When a surface Ru atom (bonded to O and 9 Ru, and to 2 C of the adsorbate; 1.0 Å below the adsorbate-free surface's top heavy atom) beside intact adsorbed benzaldehyde on O-precovered Ru(0001) (0.25 ML, hcp sites, 2×2) (adsorbate coverage of 0.99 per nm²) is calculated with PBEsol ΔSCF on r2SCAN+rVV10 geometries (remark: its lab check passed, but had no case like this; a bond of the surface opens), the ruthenium 3d5/2 electron binding energy below the Fermi level after calibration against a single experimental peak is 280.02 eV and the Ru 3d5/2 CLS relative to the substrate component is 0.03 eV.